Simulation summary

rhombohedral GdBiO3 [R-3] | HSE06 (on a learned potential's structures, which DFT didn't relax again where its forces were small, with any size correction from that potential's own relaxations, and in HSE06's lattice) | copper interstitial migration energy along the most favorable pathway (HSE06) 0.74 eV
cubic BaZrO3 [Pm-3m] | a search for hops corrected in HSE06 (with a learned potential, which alone relaxed some or all structures) | copper interstitial migration energy along the most favorable pathway (HSE06) 1.315 eV
pyrochlore-type La2Zr2O7, ion: Cu, by: interstitial, directions: 1 | a search for hops corrected in HSE06 (with a learned potential, which alone relaxed some or all structures) | copper interstitial migration energy along the most favorable pathway (HSE06) 1.197 eV
tetragonal Ca3Ga2O6 [I4/mmm] | HSE06 (on a learned potential's structures, which DFT didn't relax again where its forces were small, with any size correction from that potential's own relaxations, and in HSE06's lattice) (remark: here with no correction for the supercell's size) | copper interstitial migration energy along the most favorable pathway (HSE06) 0.321 eV
LuRhO3 perovskite | a search for hops corrected in HSE06 (with a learned potential, which alone relaxed some or all structures) | copper interstitial migration energy along the most favorable pathway (HSE06) 0.473 eV
orthorhombic LaGaO3 [Pnma], ion: Cu, by: interstitial, directions: 1 | HSE06 (on a learned potential's structures, which DFT didn't relax again where its forces were small, with any size correction from that potential's own relaxations, and in HSE06's lattice) (remark: here with no correction for the supercell's size) | copper interstitial migration energy along the most favorable pathway (HSE06) 0.447 eV
orthorhombic Ga2HfO5 [Cmcm] | a search for hops corrected in HSE06 (with a learned potential, which alone relaxed some or all structures) (remark: here with no correction for the supercell's size) | copper interstitial migration energy along the most favorable pathway (HSE06) 0.672 eV
CdMnSnO4 [Imma] | HSE06 (on a learned potential's structures, which DFT didn't relax again where its forces were small, with any size correction from that potential's own relaxations, and in HSE06's lattice) | copper interstitial migration energy along the most favorable pathway (HSE06) 0.667 eV
rhombohedral MgHgO2 [R-3m] | HSE06 (on a learned potential's structures, which DFT didn't relax again where its forces were small, with any size correction from that potential's own relaxations, and in HSE06's lattice) | copper interstitial migration energy along the most favorable pathway (HSE06) 0.783 eV
K2NiF4-type Ba2SnO4 | HSE06 (on a learned potential's structures, which DFT didn't relax again where its forces were small, with any size correction from that potential's own relaxations, and in HSE06's lattice) (remark: here with no correction for the supercell's size) | copper interstitial migration energy along the most favorable pathway (HSE06) 0.594 eV
rhombohedral CaHgO2 [R-3m], ion: Cu, by: interstitial, directions: 1 | HSE06 (on a learned potential's structures, which DFT didn't relax again where its forces were small, with any size correction from that potential's own relaxations, and in HSEsol's lattice) | copper interstitial migration energy along the most favorable pathway (HSE06) 0.935 eV
Ba4Nb2O9 [P321], ion: Cu, by: interstitial, directions: 1 | HSE06 (on a learned potential's structures, which DFT didn't relax again where its forces were small, with any size correction from that potential's own relaxations, and in HSE06's lattice) | copper interstitial migration energy along the most favorable pathway (HSE06) 1.466 eV